formula; case; theory; remark; Si-H-Si angle [°]
c-Si; Fe–H defect pair (Fe_i–H_i), charge +2, Cs symmetry, atom: the defect's H, with 2 Si as neighbours; r2SCAN; further local modes may be missing; 169
4H-SiC; vacancy–H defect pair (V_C–H_i), 4H polytype, charge 0, Cs symmetry, atom: the defect's H, with 2 Si as neighbours; r2SCAN; -; 162